| crystal | symmetry | case | method | remark | result | experiment |
|---|---|---|---|---|---|---|
| rhombohedral ordered InP<sub>0.5</sub>As<sub>0.5</sub> | R-3m | - | HSE06 | - | computed smallest direct gap 0.898 eV | - |
| rhombohedral CaLa<sub>2</sub>MnO<sub>6</sub> | R-3 | - | r²SCAN+rVV10 | - | net magnetic moment 0.30 μB/atom | - |
| rhombohedral Ca<sub>2</sub>Rh<sub>3</sub>Pt | R-3m | - | HSE06 | - | computed band gap 0.00 eV | - |
| cubic HfAuNi<sub>4</sub> | F-43m | - | optB88-vdW | - | density of states within about 0.2 eV of the Fermi level 0.617 states/eV per atom | - |
| CuS2C2O6F6 | P-1 | - | PBEsol+SOC | - | largest spin moment on one atom 0.661 μB; largest orbital moment on one atom, in size 0.088 μB | - |
| monoclinic CsBrCl<sub>6</sub> | C2/m | - | PBEsol | doubtful | mean electron effective mass 0.62 m_e | - |
| triclinic La<sub>2</sub>AgAuO<sub>4</sub> | P-1 | - | SCAN | - | mean electron effective mass 0.61 m_e | - |
| Ni4Sn3Sb | Cm | - | r2SCAN | - | density 8.706 g/cm³; mean distance to the nearest neighbour 2.553 Å | - |
| NbSnS2Se2 | C2/m | - | r²SCAN-L | - | density of states within about 0.2 eV of the Fermi level 0.441 states/eV per atom | - |
| tetragonal Ba<sub>4</sub>AsTe<sub>2</sub>I | I4/mmm | using the Ba<sub>4</sub>SbTe<sub>2</sub>I cell parameters | PET-MAD-S 1.6 (machine-learned potential) | - | shear modulus (Hill average) 15.09 GPa; Young's modulus (Hill average) 37.09 GPa; elastic constant C11 56.40 GPa; elastic constant C12 7.64 GPa; elastic constant C13 7.91 GPa; elastic constant C33 46.02 GPa | - |
| CoNi2Cu2Al5 | P4mm | - | r2SCAN | - | volume 12.1 Å³/atom | - |
| tetragonal Ir<sub>2</sub>SnB<sub>2</sub> | I4/mmm | - | r2SCAN | - | formation energy -0.08 eV/atom | - |
| half-Heusler NbIrGe | - | - | r2SCAN | - | mean electron effective mass 0.25 m_e | - |
| orthorhombic UTcC<sub>2</sub> | Pnma | [001]–[100] shear strain: +1.5% | r2SCAN | - | mean distance to the nearest neighbour 2.170 Å; shortest distance from U to its first shell of neighbours 2.356 Å; longest distance from U to its first shell of neighbours 2.494 Å | - |
| Ni3Ag2Cu2 | C2/m | - | MACE-MPA-0 (machine-learned potential) | - | lowest optical phonon at the zone centre (negative if imaginary) 74.35 cm⁻¹ | - |
| tetragonal Fe<sub>4</sub>Rh | I4/m | - | PET-OMat-S (machine-learned potential) | - | lowest optical phonon at the zone centre (negative if imaginary) 171.3 cm⁻¹ | - |
| orthorhombic Zr<sub>2</sub>TaNbGe<sub>2</sub> | Immm | ε<sub>biax</sub> = -2.4% in the (001) plane | r2SCAN | - | lattice constant a 3.754 Å; lattice constant b 3.799 Å; lattice constant c 15.12 Å; density 9.264 g/cm³; mean distance to the nearest neighbour 2.727 Å; shortest distance from Zr to its first shell of neighbours 2.756 Å | - |
| triclinic C<sub>52</sub>H<sub>46</sub>O<sub>4</sub> | P-1 | pressurized to 4 GPa | HSE06+D3(BJ) | - | computed smallest direct gap 2.605 eV | - |
| tetragonal Ga<sub>2</sub>Al<sub>2</sub>NAs<sub>3</sub> | P-4m2 | +2.25% (001) biaxial strain, out-of-plane dimension fixed | GAM | - | onset of strong absorption (10 per μm) 1.536 eV; reflectance at 589 nm 30.61 %; refractive index at 589 nm 3.281; extinction coefficient at 589 nm 0.765; refractive index at 193 nm 1.338; extinction coefficient at 193 nm 2.526 | - |
| tetragonal carbon dioxide | P4<sub>2</sub>/mnm | - | PET-MAD-S 1.6+D3(BJ) (machine-learned potential) | - | bulk modulus 10 GPa | CO2 (I, Pa-3): bulk modulus 6.1 GPa |
| trigonal FrCsNaSb | P-3m1 | - | HSE06 | - | bulk modulus 10 GPa | - |
| Ba2Lu2O5 | P4/mmm | - | HISS+SOC | - | mean electron effective mass 0.70 m_e | - |
| monoclinic Cu<sub>2</sub>HfZr<sub>2</sub>S<sub>8</sub> | C2/m | - | PBEsol | - | formation energy -1.11 eV/atom | - |
| TiIn7 | Fm-3m | - | r2SCAN | - | formation energy 0.04 eV/atom | - |
| orthorhombic YCuS<sub>2</sub> | Pnma | - | optB86b-vdW | doubtful: it includes the strain energy of another functional's geometry | energy relative to the C2/m structure 5.79 meV/atom | - |
| tetragonal Ag<sub>7</sub>Cu | P4/mmm | ε<sub>biax</sub> = -2% in the (110) plane | GFN1-xTB (tight binding) | - | volume 18.1 Å³/atom | - |
| rhombohedral Ti<sub>3</sub>Nb<sub>3</sub>Pd<sub>2</sub> | R32 | - | LDA | - | density of states within about 0.2 eV of the Fermi level 0.820 states/eV per atom | - |
| monoclinic InAl<sub>7</sub>As<sub>7</sub>P | Cm | pressurized to 2 GPa | PBEsol | - | computed smallest direct gap 1.319 eV | - |
| V5W3Pd4 | I4mm | I4mm order with 50% unlike pairs | HSE06 | - | density of states within about 0.4 eV of the Fermi level 0.507 states/eV per atom | - |
| KIrS2 | P-3m1 | - | HISS | - | volume 20.0 Å³/atom | - |
| monoclinic In<sub>4</sub>Bi | C2/m | - | TM | - | density of states within about 0.2 eV of the Fermi level 0.492 states/eV per atom | - |
| monoclinic MoSn<sub>3</sub>S<sub>6</sub>Se<sub>2</sub> | C2/m | - | PET-MAD-S 1.6 (machine-learned potential) | - | formation energy -0.49 eV/atom | - |